Simulation summary

1. intermetallic EuMgCd in #189, Mössbauer hyperfine parameters of 151Eu: r²SCAN Eu isomer shift δ (vs. EuF₃) -8.3 mm/s, nuclear quadrupole coupling constant of europium 3.74 mm/s, V_zz at the Eu nucleus 2.98 ×10²¹ V/m², electric field gradient asymmetry η at the europium nucleus 0.59
2. EuGa₂O₁₂Se₄ in #10, Mössbauer hyperfine parameters of 151Eu: r²SCAN Eu isomer shift δ (vs. EuF₃) -14.2 mm/s, nuclear quadrupole coupling constant of europium 6.88 mm/s, V_zz at the Eu nucleus 5.48 ×10²¹ V/m², electric field gradient asymmetry η at the europium nucleus 0.99